Simulation summary

formula, symmetry, case, method, remark, RPBE dissociative adsorption energy of N2 (adjacent fragments) [eV]
La2Ni2Al, Immm, (001) surface, RPBE, "on (001), nearest to Al and Ni", -1.92
ZrRuTe(110) surface, "F-43m, #216", -, RPBE, "on (110), nearest to Ru", 1.50